formula	symmetry	case	theory	remark	result
ordered Ge0.5Si2.5N4	Pm, No. 6	(001) in-plane biaxial strain of +1.6%	GGA-PBEsol	-	longest distance from Si to its first shell of neighbours 1.776 Å; strain normal to the (001) plane -1.207 %
ε-ditungsten carbide	-	-	revTPSS	-	volume 12 Å³/atom
BiTeCl	-	sheet, -1.6% uniaxial strain along a shortest lattice vector	GGA-PBE	doubtful	ionization energy 5.7 eV
ScGe2SbSe5	P3m1	-2.25% biaxial strain in the (0001) plane	LDA	doubtful: the gap is so narrow that the bands may be inverted	hole mass (harmonic mean over directions) 0.616 m_e